Computed values

Q: What does LDA (VWN) give for CoIr5 in Amm2 (moments aligned in the same direction)?
A: The N(E) within ~0.4 eV of EF is 1.300 states/eV per atom, the spin polarization near the Fermi level is 1.51 % and the maximum spin magnetic moment on a single atom is 0.904 μB.

Q: What does DFT (r2SCAN) give for GaAu2Se3 in Cc?
A: The N(E) within ~0.4 eV of EF is 0.413 states/eV per atom.

Task: estimate the DFT (r2SCAN) result for Ta2Nb2S7Te in Pm (using the Nb2Re2S7Te cell parameters).
Answer: N(E) within ~0.4 eV of EF 0.591 states/eV per atom

Q: What does DFT (r2SCAN) give for GaNb3C2 in P63/mmc?
A: The N(E) within ~0.4 eV of EF is 0.303 states/eV per atom.

Q: What does GFN1-xTB (tight binding) give for Ge5Si5C4 in R3m (4 GPa)?
A: The N(E) within ~0.4 eV of EF is 0.169 states/eV per atom.

Task: estimate the DFT-PBEsol result for Cd8La2SrBa5 in I4/mmm.
Answer: N(E) within ~0.4 eV of EF 0.833 states/eV per atom

Task: estimate the LAK result for Sn3Cu3Pd4Ni2 in P3m1 (using the Ni2Ag4Cu3Sn3 cell parameters).
Answer: N(E) within ~0.4 eV of EF 0.516 states/eV per atom

Q: What does HSE12 give for TcUC2 in Pnma (sheared by +4.5% between the [001] and [100] axes)?
A: The N(E) within ~0.4 eV of EF is 0.531 states/eV per atom.

Q: What does DFT-PBEsol give for Nb8TaZr3 in R3m (using the Zr3TaCr8 cell parameters)?
A: The N(E) within ~0.4 eV of EF is 0.883 states/eV per atom.

Task: estimate the DFT-PBEsol result for Ag8CaSr3 in C2.
Answer: N(E) within ~0.4 eV of EF 0.389 states/eV per atom

Q: What does r²SCAN+rVV10 give for NiCoRu6Mo4 in Cm (ε_[001] = -0.75%, uniaxial)?
A: The N(E) within ~0.4 eV of EF is 0.985 states/eV per atom.

Q: What does DFT (LDA) give for tritungsten carbide in Pnma (using the Cr3C cell parameters)?
A: The N(E) within ~0.4 eV of EF is 0.391 states/eV per atom.

Q: What does hybrid DFT (HSE06) give for WCrZr10 in P-1 (+1.6% equibiaxial strain in (001), other strain components zero)?
A: The N(E) within ~0.4 eV of EF is 0.992 states/eV per atom.

Task: estimate the vdW-DF-C09 result for Au5Ag5Pt2 in Pmmm (ε_[010] = -1%, uniaxial).
Answer: N(E) within ~0.4 eV of EF 0.379 states/eV per atom

Task: estimate the GFN1-xTB (tight binding) result for Sn2Si5C6Ge in R3m (2.5 GPa).
Answer: N(E) within ~0.4 eV of EF 0.074 states/eV per atom

Task: estimate the DFT (LDA) result for Zn2Cu4MnMg in P4/mmm (+3% (100) biaxial strain).
Answer: N(E) within ~0.4 eV of EF 0.375 states/eV per atom and maximum spin magnetic moment on a single atom 3.600 μB

Q: What does DFT (r2SCAN) give for HfZrTi2As2 in I4mm?
A: The N(E) within ~0.4 eV of EF is 0.536 states/eV per atom.

Task: estimate the PBEsol+SOC result for Sn4Pd5Ag3Zr4 in P-43m.
Answer: N(E) within ~0.4 eV of EF 0.359 states/eV per atom

Q: What does OFR2 give for MgY2Ag in I-4m2?
A: The N(E) within ~0.4 eV of EF is 0.965 states/eV per atom.

Task: estimate the optB88-vdW result for Ga2In2Au7 in C2/m.
Answer: N(E) within ~0.4 eV of EF 0.283 states/eV per atom

Task: estimate the hybrid DFT (HSE06) result for AlPd6Hf in Amm2.
Answer: N(E) within ~0.4 eV of EF 0.237 states/eV per atom

Task: estimate the DFT (LDA) result for holmium polonide in I4/mmm (+1% (001) biaxial strain).
Answer: N(E) within ~0.4 eV of EF 5.013 states/eV per atom and maximum spin magnetic moment on a single atom 3.312 μB

Q: What does rSCAN give for ZrTaHf2S8 in P3m1?
A: The N(E) within ~0.4 eV of EF is 0.245 states/eV per atom.

Q: What does r²SCAN-L give for Ni2SnSeS2 in C2/m?
A: The N(E) within ~0.4 eV of EF is 0.530 states/eV per atom.

Task: estimate the DFT (r2SCAN) result for LiZrIrSn in P4/nmm.
Answer: N(E) within ~0.4 eV of EF 0.507 states/eV per atom and relative energy vs. F-43m ordering 372.7 meV atom⁻¹

Q: What does DFT (LDA) give for CrNb3Zr2N6 in P3m1 (treated as non-magnetic)?
A: The N(E) within ~0.4 eV of EF is 0.490 states/eV per atom.

Task: estimate the DFT-PBEsol result for SnNiRe in P-43m.
Answer: N(E) within ~0.4 eV of EF 1.021 states/eV per atom, spin polarization near the Fermi level 0.74 %, maximum spin magnetic moment on a single atom 0.192 μB and relative energy vs. F-43m ordering -77.64 meV atom⁻¹

Q: What does HISS+SOC give for Sn3AlNb2 in Fdd2?
A: The N(E) within ~0.4 eV of EF is 0.350 states/eV per atom.

Task: estimate the DFT-PBEsol result for La2YNi9 in R-3m (+2.25% shear strain between [0001] and [1-100]).
Answer: N(E) within ~0.4 eV of EF 0.963 states/eV per atom, strain energy Es 1.103 meV atom⁻¹ and shear stress 1.086 GPa

Q: What does DFT-PBEsol give for Mo2C in Pnma?
A: The N(E) within ~0.4 eV of EF is 0.520 states/eV per atom.

Task: estimate the rev-vdW-DF2 result for Sn3WS2Se6 in P3m1.
Answer: N(E) within ~0.4 eV of EF 0.387 states/eV per atom

Task: estimate the DFT (r2SCAN) result for Cu4U2As5 in I4/mmm.
Answer: N(E) within ~0.4 eV of EF 0.580 states/eV per atom, spin polarization near the Fermi level 55.59 % and maximum spin magnetic moment on a single atom 2.180 μB